Calculated properties

| formula | system | theory | remark | result |
|---|---|---|---|---|
| (0001) surface of β-Si3N4 terminated by F (6.0 nm⁻²) and NH (6.0 nm⁻²) | etch step (*N)2SiF2 + COF2(g) → (*N)SiF3 + *N(COF) (COF2 breaking the Si-N back bond; once the site has reacted with 1 HF; the site also has a dative bond to *NH2), 1.50 nm² surface cell | RPBE//r2SCAN+rVV10 | r2SCAN+rVV10 missed its lab check on barriers | activation energy from the adsorbed state 2.01 eV; ETS (relative to separated reactants) 2.16 eV; reverse activation energy 0.78 eV; effective activation energy Ea,eff (greatest rise from any state to any later state) 2.16 eV |
| (101)-oriented α-cristobalite SiO2 with 4.9 single surface silanol groups per square nanometer | etch step (*O)2SiF2 + HCl(g) + NH3(g) → (*O)SiClF2 + *OH + NH3(g) (HCl breaking the Si-O back bond, with NH3 as the proton's relay; once the site has reacted with 1 HF), 1.63 nm² surface cell | HSE06-D3(BJ)//r2SCAN+rVV10 with a CCSD(T) cluster correction | r2SCAN+rVV10 missed its lab check on barriers; a higher saddle may lie on the way; a proton is already shared or passed in the adsorbed state; the saddle covers only a later part of the step | activation energy from the adsorbed state 1.51 eV |
| Ge(110) surface with each topmost Ge atom bonded to one H atom | etch step (*Ge)(*GeH)2Ge(NH2) + HCl(g) → (*Ge)(*GeH)GeCl(NH2) + *GeH2 (HCl breaking the Ge-Ge chain bond), 1.36 nm² surface cell | HSE06-D3(BJ)//r2SCAN+rVV10 | r2SCAN+rVV10 missed its lab check on barriers; a higher saddle may lie on the way; a proton is already shared or passed in the adsorbed state | activation energy from the adsorbed state 2.11 eV |
| H/Si(100)-(2×1) with one H at each end of every dimer | reaction Si-H* + GaEt3 → Si-Et* + GaHEt2 (ligand's swap with surface hydrogen), 1.18 nm² supercell | HSE06-D3(BJ)//r2SCAN+rVV10 | not checked against measurements | activation energy from the adsorbed state 1.15 eV; energy of the transition state with respect to the infinitely separated reactants 0.39 eV; reverse activation energy relative to the adsorbed products 1.19 eV; overall barrier Eb (biggest climb from any state to a downstream state, up to and including desorption) 1.15 eV |